gaseous Ca(allyl)2, name: bis(allyl)calcium
functional: ωB97X-D3(BJ)
zero-point energy: 3.723 eV

gas-phase dissociative ionization e⁻ + AlCl3(NCMe) → AlCl3 + MeCN⁺ + 2 e⁻, NCMe: acetonitrile
functional: ωB97M-V//ωB97X-D3(BJ)
remark: not checked against measurements
thermochemical threshold energy at 0 K: 13.08 eV

one Cl atom on free-standing pristine hexagonal bilayer SiO2
functional: r2SCAN+rVV10
remark: barely checked against measurements
binding energy (at its deepest site, against the free atom, positive if bound): 0.38 eV
energy relative to ½ Cl2 (at its deepest site): 0.91 eV

the gas-phase dissociation Ir(OAc)2⁻ → Ir(OAc) + OAc⁻
functional: ωB97M-V//ωB97X-D3(BJ)
remark: not checked against measurements; a ground state's spin is unsure
dissociation energy at 0 K: 3.05 eV

cyclic C(CHC)CCCHCH adsorbed on the Ru(101̄5) surface
functional: optB88-vdW//rev-vdW-DF2
remark: the same calculation in rev-vdW-DF2 missed its lab check
formation energy (against CH4(g) and H2(g)): 6.85 eV

atomic Si adsorbed on Si-terminated Mo₃Si(110), surface cell area 1.35 nm²
functional: optB88-vdW//rev-vdW-DF2
remark: not checked against measurements; at best metastable in rev-vdW-DF2
mean formation energy per adsorbate (20.7 per nm², against SiH4(g) and H2(g)): 0.13 eV

wurtzite Al₀.₇₅Sc₀.₂₅N containing 8.33 at.% gadolinium relative to total cations, zero stress, single Al₃₂Sc₁₂Gd₄N₄₈ SQS, homogeneous polarization switching via the nonpolar h-BN-like phase
functional: GGA-PBEsol
remark: not checked against measurements
switching barrier: 102.9 meV per formula unit
energy of the reversed state relative to the start, with the dopants left in place: 13.8 meV per formula unit

ion-pair production in the gas phase (e + InClBr₂ → InBr₂⁺ + Cl⁻ + e)
functional: PBE0-D3(BJ)//ωB97X-D3(BJ)
remark: not checked against measurements
thermochemical threshold energy at 0 K: 7.88 eV

diamond cubic elemental silicon, Cᵢ-Cᵢ pair, charge -1, C2h symmetry, local vibrational mode: the 2nd highest of 5, shared by the defect's C and C
functional: HSE06 at r2SCAN's lattice
harmonic wavenumber (64-site cell, one k-point): 1080 cm-1

bare Ir(111), surface Ir atom (bonded to 9 Ir, and to S of the adsorbate; 0.1 Å above the adsorbate-free surface's top heavy atom) beside intact adsorbed MeSH, coverage 0.98 per nm²
functional: r2SCAN on r2SCAN+rVV10 geometries
Bader charge of Ir (ground state): -0.01 e
Bader charge of Ir (with the core hole, counting its charge): -0.16 e

carbon (C) [Fd3̄m, no. 227], O_C-B_C pair, charge +1, atom: O with 3 C at 1.63 Å and 1 B at 1.69 Å, part of the defect
functional: r2SCAN ΔSCF
remark: such values missed their lab check
initial-state part of the O 1s shift (relative to interstitial O at charge 0): 5.73 eV

interstitial F in amorphous In-Ga-Zn oxide (In:Ga:Zn = 3:2:1), at a site where it rests at charge -1 as a fluoride ion, with F bonded to Ga at 1.93 Å, In at 2.29 Å, In at 2.58 Å, Fermi level at the conduction band minimum, against ½F2
functional: HSE
remark: a learned potential made the glass; not checked against measurements; one site in one model
formation energy (charge -1): -2.97 eV

isolated system of one neutral bromine atom and one neutral rubidium atom, classical trajectories on the repulsive branch of the lowest potential curve found, at the stated c.m. energy
functional: scalar-relativistic CCSD(T)
remark: not checked against measurements
momentum-transfer cross section (at 100 eV): 4.95 Å²
momentum-transfer cross section (at 300 eV): 2.91 Å²
momentum-transfer cross section (at 1000 eV): 1.50 Å²

gas-phase dissociative ionization e⁻ + Sn(vinyl)2 → Sn(vinyl)⁺ + C2H3 + 2 e⁻
functional: B2GP-PLYP-D3(BJ)//ωB97X-D3(BJ)
remark: not checked against measurements
thermochemical threshold energy at 0 K: 9.51 eV

amorphous InGaZnO₄ cooled from the melt at 3 K/ps, O atom (bonded to 2 Ga and 2 Zn; 3.33 Å from the defect) at an O vacancy holding one H (charge -1; as H on metal; the missing O was bonded to 1 In and 2 Ga; nearest metals Ga at 1.6 Å, In at 1.6 Å, Ga at 2.2 Å, In at 3.1 Å and Ga at 3.6 Å)
functional: r²SCAN
remark: not checked against measurements; a learned potential made the glass; metals trap two of the electrons, and in HSE06 such forms are almost never as stable as charge +1; without the cell's charged background, about 0.2 eV higher per unit of positive charge; with the core hole its sign may differ
initial-state O 1s binding-energy shift (relative to its element's mean in the defect-free film): 0.49 eV
initial-state O 1s binding-energy shift (relative to the same atom without the defect): -0.34 eV

amorphous Si₃N₄ with surface densities of 4.3 NH₂ and 4.3 NH per nm², H2 adsorbed on a full inhibitor layer of acetylacetone (enol) (bound by Hacac + NH2* → C5H7O2* + NH3; 3.4 per nm²), cell footprint 1.16 nm², gas pressure set to 10 Pa
functional: transition-state theory on optB88-vdW//r2SCAN+rVV10
remark: r2SCAN+rVV10 missed its lab check on layers' densities and losses; one patch of a glass that a learned potential made; the slab has a lower form
log10 of the equilibrium fractional coverage by the intact molecule, ignoring reactions (250 °C): -7.4

gaseous MoCl2(CO)2, name: dicarbonyldichloromolybdenum
functional: B2GP-PLYP-D3(BJ)//ωB97X-D3(BJ)
remark: the singlet is spin-contaminated, so the true gap is probably about twice this
electronic energy of the singlet relative to the triplet: 0.19 eV

breakdown of Si(CH₃)₂(CHCH₂) already adsorbed on Al-terminated θ-CuAl₂(001) into co-products Si(CH₃)₂* and CH₂CH*
functional: optB88-vdW//rev-vdW-DF2
remark: the same calculation in rev-vdW-DF2 missed its lab check
activation barrier from the adsorbed reactant: 0.85 eV

AlN(10-10), with one OH on each top Al and one H on each top N, surface O atom (bonded to H and Al, and to Hf of the adsorbate; donating an H bond to O; level with the adsorbate-free surface's top heavy atom; one of 2 alike) beside intact adsorbed HfCl4, coverage 1.08 per nm²
functional: r2SCAN ΔSCF on r2SCAN+rVV10 geometries
remark: its lab check passed, but had no case like this; the surface is metastable, as it has a lower form
core-level O 1s binding energy (from the vacuum level of the adsorbate-free surface, calibrated to one measured line): 537.05 eV

wurtzite Al₀.₆₇Sc₀.₃₃N containing 8.33 at.% lanthanum relative to total cations, (0001) film, equibiaxial strain 0%, one SQS realization (Al₂₈Sc₁₆La₄N₄₈), single polarization domain
functional: DFT-LDA
remark: not checked against measurements
elastic constant C11: 252 GPa
elastic constant C12: 143 GPa
elastic constant C13: 128 GPa
elastic constant C33: 203 GPa
elastic constant C44: 79 GPa

Σ21 (111) twist grain boundary in rock-salt TiN
functional: r²SCAN
radius of the largest interstitial hole, to the nearest nucleus: 1.87 Å

amorphous In-Ga-Zn oxide (In:Ga:Zn = 1:1:4), O atom (bonded to 2 In and 2 Zn at 1.98 to 2.32 Å), defect-free, quenched sample 3
functional: HSE06 on r2SCAN geometries
remark: such values missed their lab check; a learned potential made the glass
quadrupole coupling C_Q of ¹⁷O: 1.64 MHz

hexagonal boron nitride, Znᵢ defect
functional: HSE
remark: a lower state may be missing; the host's gap may be too narrow; this method missed its lab check
transition level above valence band (+2/+1): 2.41 eV
transition level below conduction band (+2/+1): 3.11 eV
transition level above valence band (+1/0): 2.97 eV
transition level below conduction band (+1/0): 2.54 eV
transition level above valence band (0/-1): 5.17 eV
transition level below conduction band (0/-1): 0.35 eV

W in place of one Si atom 0.6 Å below the Si-terminated C54-TiSi2(111) surface, axes a < b < c
functional: rev-vdW-DF2
remark: the clean surface is partly reconstructed
height of W above the clean surface's top atoms: -1.30 Å
displacement of W from the lattice site: 0.69 Å
distance from W to the nearest Si: 2.46 Å
distance from W to the nearest Ti: 2.57 Å
Bader charge of W: -0.62 e
largest displacement of a host atom: 0.27 Å

hydrolytic Si–O cleavage facilitated by aqueous H₂PO₄⁻ in a Si(OSiH₃)₂F-OSiH₃ cluster representing SiO₂, explicit solvation by 3 further H2O, 1 mol dm⁻³ etchant, by an associative mechanism
functional: ωB97M-V/SMD//B3LYP-D4
remark: this method missed its lab check
electronic energy of the reactant complex relative to the separated reactants: -38.7 kJ/mol
electronic energy of the first transition state relative to the separated reactants (Si-O forms): -17.5 kJ/mol
electronic energy of the first intermediate relative to the separated reactants (adduct): -32.9 kJ/mol
electronic energy of the second transition state relative to the separated reactants (H transfer): -25.4 kJ/mol
electronic energy of the second intermediate relative to the separated reactants (adduct): -32.3 kJ/mol
electronic energy of the third transition state relative to the separated reactants (H transfer): -17.3 kJ/mol

gold (Au) [Fm3̄m, no. 225], selenium replacing gold at the intrinsic stacking fault on the (111) plane
functional: r2SCAN (VASP)
Bader charge of Se (on the site nearest the fault plane): -0.1 e
shortest Se-Au distance (on the site nearest the fault plane): 2.859 Å
displacement of Se off its site (on the site nearest the fault plane): 0.17 Å
Bader charge of Se (far from the fault): -0.1 e
shortest Se-Au distance (far from the fault): 2.942 Å
displacement of Se off its site (far from the fault): 0.00 Å

gaseous Sb(CF3)2, name: bis(trifluoromethyl)antimony
functional: ωB97X-D3(BJ)
Sb-C distance (center to ligand): 2.204 Å
C-Sb-C angle: 92 degrees

SiO₂ (amorphous, OH-terminated, rearranged) with F substituted for OH at an areal density of 0.7 nm⁻², 1.45 nm² surface cell
functional: RPBE//r2SCAN+rVV10
remark: one patch of a glass that a learned potential made
shift of the vacuum level from the unmodified surface (against the potential deep in the slab): 0.16 eV

gas-phase ion-pair formation e⁻ + RuMeCl3 → RuCl3⁻ + CH3⁺ + e⁻
functional: r2SCAN-D4//ωB97X-D3(BJ)
remark: not checked against measurements; a ground state's spin is unsure
thermochemical threshold energy at 0 K: 8.70 eV

amorphous In-Ga-Zn oxide (In:Ga:Zn = 2:1:1), In atom (bonded to 5 O; 3.34 Å from the defect) at interstitial H (charge -1; as H on metal; nearest metals Ga at 1.6 Å, Zn at 2.4 Å, In at 2.7 Å, In at 3.3 Å and In at 3.3 Å)
functional: HSE06 on r2SCAN geometries
remark: such values missed their lab check, which had only other elements; a learned potential made the glass; usually not the lowest form at this charge
quadrupole coupling C_Q of ¹¹⁵In: 173 MHz

gas-phase reaction TeH(OEt) → TeH + OEt
functional: a collision-limit estimate on ωB97M(2)//PBE0-D3(BJ)
remark: not checked against measurements; spin-orbit coupling is treated only roughly
log10 of an upper bound on the high-pressure rate constant in s⁻¹ (200 °C): -5.0
log10 of an upper bound on the high-pressure rate constant in s⁻¹ (300 °C): -1.0
log10 of an upper bound on the high-pressure rate constant in s⁻¹ (400 °C): 1.8

clean RuAl(110) slab, Si atom (bonded to O and 3 C) of intact adsorbed SiMe3(OMe), at a coverage of 1.00/nm²
functional: r2SCAN on r2SCAN+rVV10 geometries
remark: at best metastable, as a reacted form is lower
Bader charge of Si (ground state): 2.89 e